We ran r2SCAN ΔSCF on r2SCAN+rVV10 geometries on a surface Pt atom (bonded to 9 Pt, and to O of the adsorbate; 0.1 Å above the adsorbate-free surface's top heavy atom) beside the adsorbed product of the step AlMe2(OiPr) → AlMe(OiPr)* + Me* on bare Pt(111) (coverage 0.94 per nm²) (remark: its lab check passed, but had no case like this; the program warned about the relaxation's electronic state; the product may have lower forms) and found that its core-level Pt 4f7/2 binding energy (from the Fermi level, calibrated to one measured line) is 71.10 eV, its core-level Pt 4f7/2 binding-energy shift (relative to the substrate's own line) is 0.04 eV, its initial-state part of the Pt 4f7/2 shift (relative to the substrate's own line) is 0.04 eV and its final-state (screening) part of the Pt 4f7/2 shift (relative to the substrate's own line) is 0.00 eV.